According to PBEsol, a (110) slab of tetragonal TaCo2Al (P4/mmm) (5.9 Å thick) has a ⟨dNN⟩ of 2.489 Å, a vertical distance between the film's topmost and bottommost nuclei of 4.347 Å and a shortest interatomic distance of 2.437 Å. According to PBE, a (001) slab of tetragonal Na4SnS4 (sodium orthothiostannate) (P-42_1c) (3.5 Å thick) has a ⟨dNN⟩ of 2.586 Å, a vertical distance between the film's topmost and bottommost nuclei of 2.171 Å and a shortest interatomic distance of 2.467 Å. According to PBE, a (110) film of Fe3Al (about 8 Å thick, with Ru for the outermost Fe) has a ⟨dNN⟩ of 2.507 Å, a height difference Δz between the highest and lowest atoms of 7.195 Å and a substituent–host nearest-neighbor distance in the film of 2.530 Å. According to PBE, a (110) slab of B1 manganous oxide (4.7 Å thick) (remark: not the ground state) has a ⟨dNN⟩ of 2.124 Å, a vertical distance between the film's topmost and bottommost nuclei of 3.029 Å and a shortest interatomic distance of 2.064 Å. At the PBE level, a (110) slab of tetragonal SnSb (tin antimonide) (P4/mmm) (8.7 Å thick) shows a ⟨dNN⟩ of 2.941 Å, a vertical distance between the film's topmost and bottommost nuclei of 7.048 Å and a shortest interatomic distance of 2.908 Å. At the PBE level, a (100) slab of monoclinic ordered ZrSi1.5Ge0.5 (C2) (9.0 Å thick) shows a ⟨dNN⟩ of 2.615 Å, a vertical distance between the film's topmost and bottommost nuclei of 6.722 Å and a shortest interatomic distance of 2.529 Å. According to PBE, a (100) slab of monoclinic Zr6CN5 (C2/m) (9.8 Å thick) has a ⟨dNN⟩ of 2.230 Å, a vertical distance between the film's topmost and bottommost nuclei of 7.996 Å and a shortest interatomic distance of 2.182 Å. At the PBEsol level, a (001) slab of monoclinic TaW6 (C2/m) (14.0 Å thick) shows a ⟨dNN⟩ of 2.671 Å, a vertical distance between the film's topmost and bottommost nuclei of 12.64 Å and a shortest interatomic distance of 2.588 Å. At the PBEsol level, a (100) slab of orthorhombic TiRuO4 (Cmmm) (9.7 Å thick) shows a ⟨dNN⟩ of 1.904 Å, a vertical distance between the film's topmost and bottommost nuclei of 8.834 Å and a shortest interatomic distance of 1.836 Å. At the LDA level, a (110) slab of MgO (magnesium monoxide) (8.8 Å thick) shows a ⟨dNN⟩ of 2.015 Å, a vertical distance between the film's topmost and bottommost nuclei of 7.272 Å and a shortest interatomic distance of 1.987 Å. According to PBEsol, a (11-20) slab of trigonal ordered Mg0.5Zn0.5O (P3m1) (6.5 Å thick) has a ⟨dNN⟩ of 1.907 Å, a vertical distance between the film's topmost and bottommost nuclei of 4.926 Å and a shortest interatomic distance of 1.866 Å. At the PBEsol level, a (0001) slab of rhombohedral Zr3CN (R-3) (10.5 Å thick) shows a ⟨dNN⟩ of 2.190 Å, a vertical distance between the film's topmost and bottommost nuclei of 9.120 Å and a shortest interatomic distance of 2.090 Å. At the r2SCAN level, the (10-10) surface of Mg2SnS3 (P-3m1) (16.4 Å film) shows a ⟨dNN⟩ of 2.531 Å, a vertical distance between the film's topmost and bottommost nuclei of 15.70 Å and a shortest interatomic distance of 2.310 Å. According to PBEsol, a (001) slab of orthorhombic NiSi (nickel monosilicide) (Pmmn) (9.4 Å thick) has a ⟨dNN⟩ of 2.337 Å, a vertical distance between the film's topmost and bottommost nuclei of 7.870 Å and a shortest interatomic distance of 2.337 Å. According to PBEsol, the (11-20) surface of CuNbO3 (R-3c) (10.3 Å film) has a ⟨dNN⟩ of 1.878 Å, a vertical distance between the film's topmost and bottommost nuclei of 10.22 Å and a shortest interatomic distance of 1.787 Å. At the PBEsol level, a (11-20) slab of hexagonal SrCuSb (P6_3/mmc) (8.9 Å thick) shows a ⟨dNN⟩ of 2.730 Å, a vertical distance between the film's topmost and bottommost nuclei of 6.896 Å and a shortest interatomic distance of 2.478 Å.